Calculated properties

hcp elemental silver | GGA-PBEsol | density of states N(E) averaged over approximately EF ± 0.2 eV: 0.290 states/eV per atom | mean Fermi speed: 12.86 10⁵ m/s | direction-averaged Drude plasma frequency: 9.033 eV | in-plane Drude plasma frequency: 9.029 eV | free-carrier plasma energy in the c direction: 9.042 eV | mean ρ0 × λ over crystal directions: 8.216 10⁻¹⁶ Ω m²; vs measured: Ag (Fm-3m): plasma energy 9.2 eV (Drude plasma energy), plasma energy 8.88 eV (Drude fit to reflectance), plasma energy 9.01 eV
antiperovskite Sc3InN | revPBE | density of states N(E) averaged over approximately EF ± 0.2 eV: 0.470 states/eV per atom
CoNiSi2 [P4/mmm] | r²SCAN | density of states N(E) averaged over approximately EF ± 0.2 eV: 0.478 states/eV per atom | mean Fermi speed: 4.350 10⁵ m/s | direction-averaged Drude plasma frequency: 5.317 eV | in-plane Drude plasma frequency: 5.479 eV | free-carrier plasma energy in the c direction: 4.977 eV | mean ρ0 × λ over crystal directions: 9.473 10⁻¹⁶ Ω m²
beryllium (Be) [P63/mmc], +2.4% uniaxial strain parallel to [0001] | GGA-PBEsol | density of states N(E) averaged over approximately EF ± 0.2 eV: 0.056 states/eV per atom | direction-averaged Drude plasma frequency: 5.269 eV | in-plane Drude plasma frequency: 5.652 eV | free-carrier plasma energy in the c direction: 4.404 eV | mean ρ0 × λ over crystal directions: 22.18 10⁻¹⁶ Ω m² | ab-plane ρ × λ: 19.75 10⁻¹⁶ Ω m²